Simulation summary

Within DFT-r2SCAN, Ta at the Σ9 symmetric tilt grain boundary with [1-10] tilt axis and (114) habit plane in fcc Cu (one segregated atom for every 1.08 nm² of boundary) (remark: not checked against measurements) is found to have a free-surface segregation energy from a substitutional site in bulk Cu (negative if bound) (solute left where the cleavage finds it) of -0.04 eV.